{"formula": "monoclinic zirconia", "sg": "P21/c", "case": "carbon-for-oxygen substitution complexed with a chlorine-for-oxygen substitution, charge -2, spin 1/2, on the O site with 4 Zr at a mean 2.21 Å and the O site with 3 Zr at a mean 2.09 Å, about C1 symmetry, nucleus: Zr with 6 O at 2.11 to 2.28 Å and 1 Cl at 2.41 Å, with the most spin", "xc": "HSE06 hybrid DFT", "remark": "hardly checked against measurements for such a metal; the orbital term is left out, and may be large; the isotropic part lacks core polarization", "b(⁹¹Zr) (axial hf coupling, A∥ = a + 2b) [MHz]": -10.3}
{"formula": "ordered Hf0.5Zr0.5O2", "sg": "Pc", "case": "tungsten-for-hafnium substitution complexed with an oxygen self-interstitial, polar orthorhombic phase, Hf and Zr in alternate (001) planes, charge -2, spin 1, about C1 symmetry, nucleus: Zr with 8 O at 2.06 to 2.87 Å, 3.51 Å from the atom with the most spin", "xc": "PBEsol on HSE06 geometries", "remark": "hardly checked against measurements for such a metal; the isotropic part lacks core polarization", "b(⁹¹Zr) (axial hf coupling, A∥ = a + 2b) [MHz]": -0.26}